rhombohedral germanium telluride, Cr_{Ge} defect | HSE (remark: this method missed its lab check on levels) | zero phonon line (hole capture at charge -1) 0.50 eV | relaxation energy (hole capture at charge -1) 0.10 eV | emission peak if radiative (hole capture at charge -1) 0.40 eV | emission width at 300 K (hole capture at charge -1) 0.17 eV
CH₂CHCHC* → CHCHCHC* + H* on Mo(110) | rev-vdW-DF2 (remark: this method missed its lab check) | activation barrier from the adsorbed reactant 0.32 eV